crystal & symmetry & system & theory & remark & result \\
\hline
GaAs(110) surface with each top-layer Ga capped by one OH and each top-layer As by one H & - & band of the symmetric C-H stretch of CH3 bonded to Si (3 modes per cell) at the reacting site after the step O-H* + SiMe3(NMe2) → O-SiMe3* + HNMe2, supercell cross-section 1.4 nm² & PBEsol & not checked against measurements; the product may have lower forms; rough, from few k-points & infrared intensity (per cell, summed over both in-plane directions) 27 km/mol \\
sapphire (Al$_2$O$_3$) & - & F$_{\mathrm{O}}$-Mg$_{\mathrm{Al}}$, charge -1, spin 1/2, about C1 symmetry, nucleus: Mg with 1 F at 1.94 Å and 5 O at 1.95 to 2.16 Å, part of the defect, 3.49 Å from the atom with the most spin & DD-PBE0 on HSE06 geometries & this charge is never the stable one; the isotropic part lacks core polarization & isotropic ²⁵Mg hyperfine coupling a -10.9 MHz; axial ²⁵Mg hyperfine coupling b (A∥ = a + 2b) -0.86 MHz \\
unfunctionalized AlN(10$\bar{1}$0) & - & ordered monolayer of the sulfonic acid C4H10O3S (R-SO3H → RSO3* + H*, R = butyl, H* on a surface anion) & r2SCAN+rVV10 on rev-vdW-DF2 geometries & this kind of calculation missed its lab check & packing density with the lowest energy per molecule (out of 2.59, 3.24 and 4.32) 3.24 molecules/nm² \\
amorphous InGaZnO_x (In/Ga/Zn molar ratio 2/3/1) & - & In atom (bonded to 4 O; 2.88 Å from the defect) at interstitial H (charge -1; as H on metal; nearest metals Ga at 1.5 Å, Ga at 2.5 Å, Ga at 2.7 Å, In at 2.9 Å and In at 3.2 Å) & LAK on r2SCAN geometries & such values missed their lab check, which had only other elements; a learned potential made the glass; usually not the lowest form at this charge & quadrupole coupling C_Q of ¹¹⁵In 278 MHz \\
complex of hydrogen with silicon-site phosphorus close to where SiO$_2$ meets (001)-oriented Si & - & distance from interface 1 into the Si: 2.7 Å & HSE06 & one site in one model; includes a wider rearrangement of the stack; not checked against measurements & binding energy (positive if bound) relative to interstitial H 7.1 Å into the Si (Fermi level at the VBM of Si) 1.03 eV; binding energy (positive if bound) relative to interstitial H 7.1 Å into the Si (Fermi level at mid-gap of Si) 2.15 eV; binding energy (positive if bound) relative to interstitial H 7.1 Å into the Si (Fermi level at the CBM of Si) 2.09 eV \\
decomposition of surface-bound CH$_3$OH to surface-bound CH$_2$OH and H on Mo(110) with 5.3 coadsorbed Cl atoms per nm² & - & cell cross-section 1.12 nm^2 & RPBE//rev-vdW-DF2 & the barrier may be too high, as the path starts above the reactants' lowest state & activation barrier from the adsorbed reactant 1.13 eV; energy of the transition state less that on the clean surface, both relative to the gas 0.54 eV \\
HCOOH* → CHOH* + O* on Ru(0001) with 3.1 nm⁻² of preadsorbed N,N'-dimethylacetamidinate & - & 1.59 nm² cell, Me-amd: N,N'-dimethylacetamidinate & rev-vdW-DF2 & this method missed its lab check on clean surfaces' barriers; an adsorbed state may be short-lived & reverse activation barrier from the separately adsorbed products 1.47 eV \\
hydroxylated anatase TiO$_2$(001) surface with 4.7 terminal OH per square nanometre & - & etch step *Ti + *OH + HI(g) → *Ti-I + H2O(g) (HI turning OH into H2O), 1.28 nm^2 surface supercell & RPBE//r2SCAN+rVV10 & not checked against measurements & adsorption energy before reaction (negative if bound) -0.04 eV; reaction energy (from the separated reactants to the separated products) 1.49 eV; reaction energy (from the separated reactants to the separated products, at the best site found) 0.19 eV; reaction energy (from the separated reactants to the adsorbed products, before desorption) 0.26 eV \\
Si0.5Ge0.5(100)-(2×1), with one Cl on each dimer atom & - & C atom (in CH3In; bonded to 3 H and In) of reacted InMe3 (split into CH3ClIn (with Cl from the slab, on Si) and C2H6 (with no bond to the surface)), coverage 0.82 per nm² & PBEsol ΔSCF on r2SCAN+rVV10 geometries & not checked against measurements; one random arrangement of the alloy; other products may be lower & core-level C 1s binding-energy shift (relative to C bonded to 3 H and In in gaseous InMe3) -0.63 eV \\
Ir(111), with a quarter layer of O in fcc hollows (2×2) & - & surface Ir atom (bonded to H and 9 Ir; 1.2 Å below the adsorbate-free surface's top heavy atom) beside intact adsorbed SiH3(NEt2), coverage 0.98 per nm² & RPBE ΔSCF on r2SCAN+rVV10 geometries & its lab check passed, but had no case like this; at best metastable, as a reacted form is lower & core-level Ir 4f7/2 binding energy (from the Fermi level, calibrated to one measured line) 60.31 eV; core-level Ir 4f7/2 binding-energy shift (relative to the substrate's own line) -0.49 eV \\
Ru$_2$Al$_3$ & I4/mmm, #139 & freestanding 1.86-nm-thick (101)-oriented thin film, 31-layer slab, Al-terminated on both sides, outermost Al–Al interlayer spacing 0.58 Å before relaxation, transport along [010] at 300 K & r2SCAN & not checked against measurements & ballistic conductance per width (Fermi level shifted by -0.2 eV) 13.7 G₀/nm; ballistic conductance per width (Fermi level shifted by -0.1 eV) 13.9 G₀/nm; ballistic conductance per width (Fermi level shifted by +0.1 eV) 11.3 G₀/nm; ballistic conductance per width (Fermi level shifted by +0.2 eV) 9.85 G₀/nm \\
W & Pm$\bar{3}$n, #223 & S bound to a monovacancy, lowest-energy W site, S with 8 W neighbours, energy includes creating the vacancy, S sourced from H$_2$S with H$_2$ released & r2SCAN & not checked against measurements & solution energy (without zero-point energy) 2.37 eV; solution energy (with zero-point energy) 2.28 eV \\
Ge(100)-(2×1) surface made up of H–Ge–Ge–SH dimers with all SH groups on one side of the row & - & band of the S-H stretch of SH bonded to Ge (mixed with the S-H stretch of weakly hydrogen-bonded SH bonded to Ge; 2 modes per cell) at the reacting site before the step S-H* + Hf(NMe2)4 → S-Hf(NMe2)3* + HNMe2, supercell cross-section 1.3 nm² & r2SCAN+rVV10 & rough for a hydrogen-bonded group & anharmonic wavenumber (Morse estimate) 2516 cm-1 \\
hexagonal La$_2$O$_3$ & - & Zr$_{\mathrm{La}}$-V$_{\mathrm{O}}$, charge q = +1, host site O (CN 6, d(O–La) = 2.73 Å) & r2SCAN & such values missed their lab check & initial-state O 1s binding-energy shift from the perfect crystal (one atom 2.1 Å from the defect's centre) 0.38 eV; initial-state O 1s binding-energy shift from the perfect crystal (one atom 2.2 Å from the defect's centre) 0.49 eV; initial-state O 1s binding-energy shift from the perfect crystal (one atom 2.6 Å from the defect's centre) 0.28 eV; initial-state O 1s binding-energy shift from the perfect crystal (one atom 3.2 Å from the defect's centre) 0.31 eV; initial-state O 1s binding-energy shift from the perfect crystal (one atom 3.3 Å from the defect's centre) 0.03 eV; initial-state O 1s binding-energy shift from the perfect crystal (one atom 3.4 Å from the defect's centre, the lower in value of 2 sorts there) 0.00 eV \\
diffusion of the pair of substitutional S and a vacancy on Al sites along the coincidence interface of Al3Sc(111) with two sheets of graphene & - & matched at 3:16 surface cells, rotated by 30°, graphene strained by 1.8% and 1.8% & rev-vdW-DF2 & the same calculation in r2SCAN missed its lab check; an idealized interface & migration barrier (along [10-1]) 1.46 eV; migration barrier (along [-12-1]) 1.46 eV; migration barrier in the easiest direction minus the bulk's 0.22 eV; migration barrier in the easiest direction minus the bulk's, plus the segregation energy -1.50 eV \\
gaseous ZrO2 & - & name: zirconium dioxide & binary-encounter-Bethe (BEB) theory on G0W0 levels//ωB97X-D3(BJ) & not checked against measurements & total electron-impact ionization cross section at 70 eV 9.23 Å²; total electron-impact ionization cross section at 100 eV 9.16 Å²; total electron-impact ionization cross section at 200 eV 7.55 Å²; total electron-impact ionization cross section at 500 eV 4.58 Å²; total electron-impact ionization cross section at 1000 eV 2.81 Å² \\
single Re atom adsorbed on graphene & - & - & PBEsol & the same calculation in r2SCAN+rVV10 missed its lab check on barriers; assumes that the spin changes freely along the path; functionals disagree on its spin & hopping diffusion barrier in the easiest direction 0.520 eV \\
Si–N bond rupture upon HF attack on the silicon nitride model compound Si(OH)$_3$-NH$_2$ in aqueous media & - & 2 additional explicit water molecules, 1 M etchant, associative mechanism & DLPNO-CCSD(T)/CBS//B3LYP-D4 plus ωB97M-V/SMD solvation & this method missed its lab check; ωB97M-V's Si-N barriers are far below those from measured etch rates & Gibbs energy barrier at 25 °C (largest rise from the reactants or any minimum reached first) 26.9 kJ/mol; log10 of the Eyring rate per bond in s⁻¹ (25 °C, 1 mol/L of etchant) 8.1 \\
ferroelectric Pca2_1 Hf$_{0.5}$Zr$_{0.5}$O$_2$(001) film sandwiched between W(110) electrodes under short-circuit conditions & - & thickness: 8 cation planes, alloy: ordered, electrodes: bcc W strained to the film, model: abrupt, single-domain, P reference: cubic fluorite, top interface: 100% Y on the outermost cation sites and 1/2 O removed per site, P direction: bottom to top & PBEsol on r2SCAN+rVV10 geometries & not checked against measurements & out-of-plane electric field in the film (negative if it opposes the polarization) -1.7 MV/cm \\
monoclinic CoGe & - & - & HSE06 & not checked against measurements; this method has a lower state, which isn't used & ballistic conductance per area (across the (001) plane) 0.445 ×10¹⁵ S/m²; ballistic conductance per area (across the (100) plane) 0.286 ×10¹⁵ S/m²; ballistic conductance per area (across the (010) plane) 0.949 ×10¹⁵ S/m²; ballistic conductance per area (across the (110) plane) 0.906 ×10¹⁵ S/m²; ballistic conductance per area (across the (101) plane) 0.423 ×10¹⁵ S/m²; ballistic conductance per area (across the (011) plane) 0.829 ×10¹⁵ S/m² \\
4H-SiC & - & Ru$_{\mathrm{C}}$ center, 4H polytype, quasi-cubic C site, charge q = 0, defect density 1 × 10²⁰ cm⁻³, orientation-averaged & HSE06 (partly with r2SCAN force constants) + T-matrix and Boltzmann transport & the same calculation in r2SCAN missed its lab check; from a small supercell, whose images affect the defect strongly; rough, as it relaxed to another structure than r2SCAN's; that move may be an artifact of one k-point & reduction of the lattice thermal conductivity at 300 K 70 % \\
hydroxylated monoclinic ZrO2(-111), with 4.5 bridging OH per nm² & - & ordered monolayer of the silanetriol C6H8O3Si (O-H* + R-Si(OH)3 → O-Si(OH)2R* + H2O, R = phenyl), 2.25 molecules per nm², 1 per cell & BEEF-vdW on rev-vdW-DF2 geometries & this kind of calculation missed its lab check; such changes were mostly too negative; the silanes aren't cross-linked; protons moved, so the layer isn't quite the equation's product; includes a rearrangement of the surface & change in work function on coating (the step in the vacuum level, with no band bending) -0.58 eV \\
third transition state in the aqueous cleavage of the Si-H bond of SiH2(GeH3)-H (a cluster model of SiGe) by OH⁻ with N(CH3)4⁺ & - & 3 further explicit waters, etchant at 1 mol/L, its parts already together, associative path; at this point: H transfer & B3LYP-D4/C-PCM & - & Si-H distance (bond to the leaving group) 3.434 Å; magnitude of the imaginary frequency 873 cm-1 \\
Si-N cleavage reaction in silicon nitride wet etching by aqueous HF$_2$⁻ (model cluster Si(NH$_2$)$_2$(OH)-NHSiH$_3$) & - & 2 additional explicit water molecules, 1 M etchant, associative mechanism & ωB97M-V/C-PCM//B3LYP-D4 & this method missed its lab check & Gibbs energy of the third intermediate relative to the separated reactants (adduct, 25 °C) 46.2 kJ/mol; Gibbs energy of the fourth transition state relative to the separated reactants (Si-N breaks and H transfer, 25 °C) 49.0 kJ/mol; Gibbs energy of the product complex relative to the separated reactants (25 °C) -38.8 kJ/mol \\